Cu3Cr8GeS16 (space group R3m) by r2SCAN => principal component of the electric field gradient at the germanium site -0.72 ×10²¹ V/m², η_Q(Ge) 0.00, size of the Ge NMR quadrupolar coupling C_Q 3.40 MHz, highest ν_NQR(Ge) 0.566 MHz
monoclinic HgWCl6 (mercury tungsten chloride) (space group C2/m) by r2SCAN+U+rVV10 => E_f -0.83 eV atom⁻¹
SrIrPtAl2 (space group P4/nmm) by r2SCAN => E_f -0.95 eV atom⁻¹
hexagonal La-Cu-Zn compound La2Cu3Zn6 (space group P-62m) by r2SCAN => lanthanum 5d occupation number per atom 2.7, occupied La 5d band center relative to the Fermi level -2.18 eV, lanthanum 4f occupation number per atom 0.2, occupied La 4f band center relative to the Fermi level -1.58 eV, copper 3d occupation number per atom 9.8, occupied Cu 3d band center relative to the Fermi level -3.24 eV